{"formula": "GdIr3Pt2", "sg": "Cmmm", "xc": "PBEsol", "net moment [μB/atom]": 1.1}
{"formula": "rhombohedral In3GaSe2S2", "sg": "R3m, rhombohedral", "xc": "HSE06+D3(BJ)", "bulk modulus [GPa]": 35}
{"formula": "KGaSnSeS3", "sg": "P1", "xc": "SevenNet-l3i5 (machine-learned potential)", "remark": "without LO-TO splitting", "top optical phonon [cm-1]": 337}
{"formula": "CsRbAg2Se2", "sg": "P4mm", "case": "on the lattice of CsRbNa2Se2", "xc": "r2SCAN+D3(BJ)", "remark": "without LO-TO splitting", "top optical phonon [cm-1]": 119}
{"formula": "tetragonal NbAg4", "sg": "I4/m, tetragonal", "case": "(001) biaxial strain, ε = -3%", "xc": "r2SCAN", "density of states within about 0.2 eV of the Fermi level [states/eV per atom]": 0.755, "energy relative to the unstrained cell [meV/atom]": 11.90, "mean in-plane stress, positive in tension [GPa]": -4.460}
{"formula": "tetragonal ordered Sc0.875In0.125N", "sg": "I4/mmm, tetragonal", "xc": "SevenNet-l3i5+D3(BJ) (machine-learned potential)", "lowest optical phonon at the zone centre (negative if imaginary) [cm⁻¹]": 134.4}
{"formula": "tetragonal Cu2GaTlS4", "sg": "I-42m, tetragonal", "xc": "MACE-MPA-0 (machine-learned potential)", "elastic constant C44 [GPa]": 32.54, "Poisson's ratio (Hill average)": 0.330, "longitudinal speed of sound in a polycrystal [km/s]": 4.210, "transverse speed of sound in a polycrystal [km/s]": 2.120, "elastic Debye temperature [K]": 256.8}
{"formula": "MoNiRu", "sg": "P-6m2", "xc": "PBEsol", "elastic constant C13 [GPa]": 198.0, "elastic constant C33 [GPa]": 421.2, "elastic constant C44 [GPa]": 44.51, "Poisson's ratio (Hill average)": 0.382, "longitudinal speed of sound in a polycrystal [km/s]": 5.921, "transverse speed of sound in a polycrystal [km/s]": 2.588}
{"formula": "CuAu-I Ga0.5Al0.5As", "case": "at p = 4 GPa", "xc": "HSE06", "calculated band gap [eV]": 2.0}
{"formula": "orthorhombic Na2SiS3", "sg": "Cmc21, orthorhombic", "xc": "r2SCAN", "density [g/cm³]": 1.974, "mean distance to the nearest neighbour [Å]": 2.334, "lattice constant a [Å]": 12.93, "lattice constant b [Å]": 7.645, "lattice constant c [Å]": 5.796, "mean distance from the Na site to its 4 nearest neighbours [Å]": 2.815}
{"formula": "cubic ScZrRh2", "sg": "Fm-3m, cubic", "xc": "LDA", "lowest optical phonon at the zone centre (negative if imaginary) [cm⁻¹]": 128.0}
{"formula": "Ca2La2CuAgP4", "sg": "Cm", "xc": "SCAN+rVV10", "calculated band gap [eV]": 0.4}